Computed values

| Compound | Space group | Method | Formation enthalpy [eV/atom] |
|---|---|---|---|
| Sc4Ti2MgZnN2 | I4/mmm | r²SCAN | -0.94 |
| InGa4P3Sb2 | R3m | SevenNet-l3i5 (machine-learned potential) | -0.22 |